Calculated properties

crystal & space group & case & theory & result \\
\hline
BaGa$_4$O$_7$ & P6$_3$/m & (10$\bar{1}$1) surface plane, terminated by a half-occupied layer of O over Ba (out of BaO$_2$), 2 O (out of BaO$_2$), Ga, Ga, O, a half-occupied layer of O and Ga & r2SCAN & outer atoms move out from slab middle (O) 0.12 Å \\
ZrTaC$_2$ & R$\bar{3}$m & (10$\bar{1}$4) surface plane, terminated by ZrTaC$_2$ over ZrTaC$_2$ & r2SCAN & outer atoms move out from slab middle (C) 0.01 Å; outer atoms move out from slab middle (Ta) -0.17 Å; outer atoms move out from slab middle (Zr) -0.05 Å \\